## gas-phase dissociative electron attachment e⁻ + B(iPr)3 → B(iPr)2 + iPr⁻
B2GP-PLYP-D3(BJ)//ωB97X-D3(BJ) results
remark: not checked against measurements
thermochemical threshold E_th(0 K): 4.36 eV